Simulation summary

With r2SCAN+D3(BJ)-ATM, we obtain for Ge3Si3N8 (Cc) (+2% biaxial strain in the (100) plane, other dimensions held) (remark: doubtful) a hole effective mass (harmonic mean over directions) of 1.565 m_0.
With GGA-PBE, we obtain for Li2AgAl3O6 (C2/m) (remark: doubtful) a hole effective mass (harmonic mean over directions) of 3.797 m_0.
Calculations on tetragonal SnSi4Ge5 (I-4) (+1% axial strain in the [001] direction) with GGA-PBEsol yield a hole effective mass (harmonic mean over directions) of 0.118 m_0, an E_strain of 0.665 meV/atom and an axial stress under uniaxial loading (tensile positive) of 0.983 GPa.
Calculations on Ag5Cl3I2 (Immm) (+1% biaxial strain in the (001) plane) with GFN1-xTB (tight binding) (remark: doubtful) yield a hole effective mass (harmonic mean over directions) of 0.639 m_0.
Calculations on trigonal MgZn3O4 (P3m1) with vdW-DF-C09 yield a hole effective mass (harmonic mean over directions) of 0.808 m_0.
Calculations on AuSbS2 (R3m) with r²SCAN (remark: doubtful: the gap is so narrow that the bands may be inverted) yield a hole effective mass (harmonic mean over directions) of 0.276 m_0.
Calculations on trigonal K2AgI3 (P-3m1) with GGA-PBEsol (remark: doubtful) yield a hole effective mass (harmonic mean over directions) of 1.085 m_0.
Calculations on W4S5Se3 (P3m1) (-1% biaxial strain in the (0001) plane) with vdW-DF-cx yield a hole effective mass (harmonic mean over directions) of 0.910 m_0.
With r2SCAN+rVV10, we obtain for tetragonal CsKY2Cd2N4 (I-42m) ((001) biaxial strain, ε∥ = +1.6%, ε⊥ = 0) a hole effective mass (harmonic mean over directions) of 1.828 m_0.
With GGA-PBE, we obtain for tetragonal YScInN3 (I4mm) (+3% (110) biaxial strain) (remark: doubtful) a hole effective mass (harmonic mean over directions) of 0.380 m_0.
With GGA-PBEsol, we obtain for cubic dipotassium sodium hexafluoroaluminate (Fm-3m) (-1% (111) biaxial strain) (remark: doubtful) a hole effective mass (harmonic mean over directions) of 3.623 m_0.
Calculations on rhombohedral Sn3PtS7Se (R3m) (under uniaxial strain of +1% in the [0001] direction, other dimensions fixed) with GGA-PBE yield a hole effective mass (harmonic mean over directions) of 0.893 m_0.